{"compound": "Hf2 Mo1 Pd1", "space_group": "P4/mmm", "method": "r²SCAN", "absorption of a small sphere in water (400 to 700 nm) [μm²/μm³]": 13, "absorption of a small sphere in water (700 to 1350 nm) [μm²/μm³]": 5.6}
{"compound": "Co1 Cu7", "space_group": "Fm-3m", "method": "r²SCAN", "absorption of a small sphere in water (400 to 700 nm) [μm²/μm³]": 23, "absorption of a small sphere in water (700 to 1350 nm) [μm²/μm³]": 2.6}
{"compound": "ordered In0.375Ga0.625", "space_group": "P4/mmm", "method": "r²SCAN", "absorption of a small sphere in water (400 to 700 nm) [μm²/μm³]": 2.4, "absorption of a small sphere in water (700 to 1350 nm) [μm²/μm³]": 0.59}
{"compound": "Bi1 C1 Sc2 Y1", "space_group": "P4/mmm", "method": "r²SCAN", "absorption of a small sphere in water (400 to 700 nm) [μm²/μm³]": 15, "absorption of a small sphere in water (700 to 1350 nm) [μm²/μm³]": 9.3}
{"compound": "Ca2 Mg2 Pd15", "space_group": "R-3m", "method": "r²SCAN", "absorption of a small sphere in water (400 to 700 nm) [μm²/μm³]": 20, "absorption of a small sphere in water (700 to 1350 nm) [μm²/μm³]": 4.9}
{"compound": "Cu2 La3 Sn7", "space_group": "Cmmm", "method": "r²SCAN", "absorption of a small sphere in water (400 to 700 nm) [μm²/μm³]": 14, "absorption of a small sphere in water (700 to 1350 nm) [μm²/μm³]": 4.1}
{"compound": "Cu1 Pt2 Zn5", "space_group": "I4/mmm", "method": "r²SCAN", "absorption of a small sphere in water (400 to 700 nm) [μm²/μm³]": 26, "absorption of a small sphere in water (700 to 1350 nm) [μm²/μm³]": 2.9}
{"compound": "La1 Ni2 Si1", "space_group": "P6_3/mmc", "method": "r²SCAN", "absorption of a small sphere in water (400 to 700 nm) [μm²/μm³]": 20, "absorption of a small sphere in water (700 to 1350 nm) [μm²/μm³]": 6.5}
{"compound": "Co4 Fe1 Zn1", "space_group": "Cmmm", "method": "r²SCAN", "absorption of a small sphere in water (400 to 700 nm) [μm²/μm³]": 15, "absorption of a small sphere in water (700 to 1350 nm) [μm²/μm³]": 5.1}
{"compound": "TlAgZrTeSeS", "space_group": "P21/m", "method": "r²SCAN+rVV10", "absorption of a small sphere in water (400 to 700 nm) [μm²/μm³]": 8.0, "absorption of a small sphere in water (700 to 1350 nm) [μm²/μm³]": 0.97}
{"compound": "Be2 Nb3", "space_group": "P4/mbm", "method": "r²SCAN", "absorption of a small sphere in water (400 to 700 nm) [μm²/μm³]": 14, "absorption of a small sphere in water (700 to 1350 nm) [μm²/μm³]": 5.0}
{"compound": "Ba1 Ga1 In4 Mg2", "space_group": "R-3m", "method": "r²SCAN", "absorption of a small sphere in water (400 to 700 nm) [μm²/μm³]": 9.9, "absorption of a small sphere in water (700 to 1350 nm) [μm²/μm³]": 2.3}
{"compound": "C2 Co1 Tb1", "space_group": "Amm2", "method": "r²SCAN", "absorption of a small sphere in water (400 to 700 nm) [μm²/μm³]": 13, "absorption of a small sphere in water (700 to 1350 nm) [μm²/μm³]": 8.0}
{"compound": "Co5 Hf1 Sc4", "space_group": "P4/mmm", "method": "r²SCAN", "absorption of a small sphere in water (400 to 700 nm) [μm²/μm³]": 11, "absorption of a small sphere in water (700 to 1350 nm) [μm²/μm³]": 7.6}
{"compound": "As4 Ca3 Pt2", "space_group": "C2/m", "method": "r²SCAN", "absorption of a small sphere in water (400 to 700 nm) [μm²/μm³]": 12, "absorption of a small sphere in water (700 to 1350 nm) [μm²/μm³]": 6.8}
{"compound": "Y8CTe4S3", "space_group": "R-3m", "method": "r²SCAN", "absorption of a small sphere in water (400 to 700 nm) [μm²/μm³]": 20, "absorption of a small sphere in water (700 to 1350 nm) [μm²/μm³]": 10}